Calculated properties

adsorbate-free Mo(110), Mo atom (in ClMo; bonded to Cl, and to 4 Mo of the surface) of reacted MoCl5 (split into ClMo (on Mo) and 4 × Cl (on Mo)), areal coverage of 0.89 per square nanometer by r2SCAN+rVV10 (remark: other products may be lower) -> Mo–Cl bond length 2.31 Å, shortest bond length Mo-Mo (to the surface) 2.44 Å, longest bond length Mo-Mo (to the surface) 2.70 Å, height h above the top non-H atom of the adsorbate-free slab 1.8 Å